Calculated properties

When Li3As (P63/mmc) is calculated with HSE06, the net magnetic moment is 0.00 μB/atom.
When tetragonal magnesium cobalt hydride is calculated with r2SCAN, the net magnetic moment is 0.00 μB/atom.
When hexagonal Laves phase NbCr₂ is calculated with r2SCAN, the net magnetic moment is 0.00 μB/atom.
When Cs₂PtC₂ (#164) is calculated with HSE06, the net magnetic moment is 0.00 μB/atom.
When Sn₂IF₃ (#20) is calculated with HSE06, the net magnetic moment is 0.00 μB/atom.
When LaPd₂Al₃ (#191) is calculated with r2SCAN, the net magnetic moment is 0.00 μB/atom.
When Bi₃AsSe₃ (#11) is calculated with r2SCAN, the net magnetic moment is 0.00 μB/atom.
We ran r2SCAN+rVV10 on CaCuSF (#129) and found that its net magnetic moment is 0.00 μB/atom.
When spinel CuCrTiS₄ (#74) is calculated with r2SCAN, the net magnetic moment is 0.00 μB/atom.
We ran r2SCAN on Fe2GeO4 (Fd-3m) and found that its net magnetic moment is 1.14 μB/atom.
When chalcopyrite-type BeSiP₂ is calculated with r2SCAN+rVV10, the net magnetic moment is 0.00 μB/atom.
We ran r2SCAN on CaRh₆B₄ (#191) and found that its net magnetic moment is 0.00 μB/atom.